Computed values

Al1 Au5 [P4/mmm, No. 123] by PBEsol -> ΔH_f -0.2 eV atom⁻¹
half-Heusler ErNiBi by HSE06 -> magnetic moment 1.0 Bohr magnetons per atom
Al1 Cr1 [Fd-3m, No. 227], biaxially strained by +3% in the (110) plane, cell otherwise fixed by LDA -> largest local spin magnetic moment μ_spin 0.954 μB, magnetocrystalline anisotropy energy (positive for an easy axis) -0.002 meV/atom, MCA energy density (+ easy axis, − easy plane) -0.025 MJ/m³, orbital moment of the most magnetic element -0.003 μB, strain energy 23.50 meV/atom, direction-averaged in-plane stress σ_ip (positive for tension) 9.512 GPa
Au1 La1 Te2 [Pnnm, No. 58] by HSE06 -> calculated energy band gap 2.0 eV